DFT results

compound	symmetry	system	method	remark	electron band mass [m_0]	measured
Li8HfO6	R-3, No. 148	+3.6% biaxial strain in the (0001) plane	r²SCAN	doubtful	0.67	-
Cs2SnGeBr6	P4/m, No. 83	+2.4% biaxial strain in the (100) plane	r²SCAN	-	0.13	-
scandium tantalate (ScTaO4)	I4_1md, No. 109	-	r²SCAN	-	0.97	-
Lu2Ga2AlN5	I4mm, No. 107	-	mBJ	-	0.38	-
Ge11Si3	Cm, No. 8	-	PBEsol	doubtful	0.13	-
InAlN2	Cm	+2.4% uniaxial strain along [010]	PBE	-	0.15	-
yttrium orthoaluminate (YAlO3)	Imma, No. 74	-	LDA	-	0.76	-
Li4Nb3Mn3Te2O16	Cm	-	PBE	not the ground state; doubtful	2.15	-
NaLaTi2O6	P4/mmm	-	PBE+U	doubtful	0.66	-
SrAl2ZrO6	I-42m, No. 121	-	r²SCAN	-	1.24	-
SnSiGeO6	P1	+2.4% biaxial strain in the (010) plane, other dimensions held	PBEsol	-	0.49	-
CaH12O6Br2	P321, No. 150	-	LDA	-	0.39	-
TiSi3Ge4	P-43m, No. 215	-	PBE	-	0.45	-
Zr3Si3N8	R3, No. 146	-3% biaxial strain in the (0001) plane	TPSS	-	1.31	-
Mg4ZnO5	I4/mmm, No. 139	-	PBEsol	-	0.33	-
cubic barium titanate	-	-	rSCAN	-	0.63	BaTiO3 (P4mm): electron mass 6.5 m_e (n-type)